First-principles data

Q: What does r2SCAN+rVV10 give for Sr2BiAlSe5 (Cmc21)?
A: The electron effective mass m* is 0.53 m_0.

Q: What does r2SCAN give for Sr2InRh3O8 (R3m)?
A: The electron effective mass m* is 1.30 m_0.

Q: What does r2SCAN+rVV10 give for RbAuPaTe3 (Cmcm, #63)?
A: The electron effective mass m* is 6.50 m_0.

Task: estimate the r2SCAN+rVV10 result for RbSrScCl6 (P-31c, #163).
Answer: electron effective mass m* 42.00 m_0

Q: What does r2SCAN+rVV10 give for C14H20O2 (P21/c, #14)?
A: The electron effective mass m* is 14.00 m_0.

Task: estimate the r2SCAN result for MnCr2Se4 (C2/m, #12).
Answer: electron effective mass m* 2.10 m_0

Task: estimate the r2SCAN+U result for V4O9 (Cmmm).
Answer: electron effective mass m* 1.20 m_0

Q: What does r2SCAN+rVV10 give for C16H15ClN2O6 (P-1)?
A: The electron effective mass m* is 5.80 m_0.

Task: estimate the r2SCAN result for Rb3Ca2H4F3 (Immm, #71).
Answer: electron effective mass m* 1.10 m_0

Task: estimate the r2SCAN result for ordered Cd0.5Zn0.5GeP2 (I-4, #82).
Answer: electron effective mass m* 0.26 m_0

Task: estimate the r2SCAN+rVV10 result for Ba2SnS5 (P21/c).
Answer: electron effective mass m* 1.20 m_0

Task: estimate the r2SCAN result for KSnIO6 (P312, #149).
Answer: electron effective mass m* 0.60 m_0

Task: estimate the r2SCAN+rVV10 result for C9H10O2 (P21).
Answer: electron effective mass m* 3.50 m_0

Task: estimate the r2SCAN+U+rVV10 result for CdMnInCl5 (C2/c).
Answer: electron effective mass m* 2.10 m_0

Task: estimate the r2SCAN result for ErCuS2 (Pnma, #62).
Answer: electron effective mass m* 0.78 m_0

Task: estimate the r2SCAN result for CuBeF5 (C2/c, #15).
Answer: electron effective mass m* 7.60 m_0

Q: What does r2SCAN give for hafnium fluoride (I41/amd, #141)?
A: The electron effective mass m* is 10.00 m_0.

Q: What does r2SCAN+rVV10 give for C14H9Cl3N2OS (P-1, #2)?
A: The electron effective mass m* is 16.00 m_0.

Q: What does r2SCAN give for LiGaSi (F-43m)?
A: The electron effective mass m* is 0.30 m_0.

Task: estimate the r2SCAN result for dicalcium cuprate (Immm, #71).
Answer: electron effective mass m* 1.70 m_0

Task: estimate the r2SCAN+rVV10 result for Cs2Tl3InBr6 (C2/m, #12).
Answer: electron effective mass m* 0.51 m_0

Q: What does r2SCAN+rVV10 give for C5H4BrNO3 (Pna21, #33)?
A: The electron effective mass m* is 5.60 m_0.

Q: What does r2SCAN give for Al4CO4 (Cmc21)?
A: The electron effective mass m* is 0.40 m_0.

Q: What does r2SCAN+rVV10 give for K2AgAs (Cmcm)?
A: The electron effective mass m* is 0.41 m_0.